YRhZn (space group P-62m, #189); MACE-MPA-0 (machine-learned potential) (remark: without LO-TO splitting); ω_max(Γ) 179 cm⁻¹
Mg5Zn3 (space group P63/mcm, #193), Sn substituting for Mg (8-fold site), 1 in 20; DFT (r2SCAN); lattice constant a 8.024 angstrom; cell parameter along the c axis 5.521 angstrom; mean distance between the dopant and its 8 nearest neighbours 2.843 angstrom; ΔV_atom/V_atom 0.572 %
BaAgTeF (space group P4/nmm, #129), Zn substituting for Ag, 1 in 8; hybrid DFT (HSE06) (remark: doubtful: it includes the strain energy of another functional's geometry); energy of substitution 1.4 eV
Hf3ZrN2 (space group C2/m, #12), neutral H interstitial, 36-atom cell; r2SCAN+rVV10; DOS within ~0.4 eV of E_F 0.574 states/eV per atom
Pt3Cu2Al10 (space group I4/mmm, #139); DFT (PBEsol); DOS within ~0.4 eV of E_F 0.359 states/eV per atom
Pt5S4Se6 (space group P-3m1), neutral Se vacancy (site 3 of 3), 60-atom cell, from the pure elements; r2SCAN+D3(BJ); E_f 2.0 eV
SnGe4Si (space group Pm, #6), Sb substituting for Sn (next to 3 Ge and 1 Si), 1 in 4; DFT (r2SCAN) (remark: doubtful); energy of substitution 0.6 eV
Zr3GaN2 (space group P63/mmc, #194), P substituting for N, 1 in 12; SOGGA (remark: doubtful: it includes the strain energy of another functional's geometry); energy of substitution 2.5 eV